Simulation summary

Calculations on Cs2MgICl3 (space group Immm) with r²SCAN yield a D<sub>calc</sub> of 3.421 g/cm^3, an average nearest-neighbor distance of 2.846 Å, a lattice parameter along the a axis of 5.115 Å, a unit-cell edge length b of 5.752 Å, a lattice constant c of 17.27 Å and an avg. NN distance (Cl) of 2.532 Å.
With PBEsol, we obtain for SrAuGa<sub>3</sub> (space group #107) an average volume per atom of 20.7 Å3/atom.
With HSE06, we obtain for Na<sub>2</sub>Pb<sub>2</sub>S<sub>3</sub> (space group #12) (+0.75% uniaxial strain along [001]) a calculated E<sub>g</sub> (direct) of 2.098 eV.
Calculations on Cu<sub>2</sub>ZnSiSSe<sub>3</sub> (space group #8) (+0.8% biaxial strain in the (001) plane) with HSE06 yield an average volume per atom of 20.8 Å3/atom.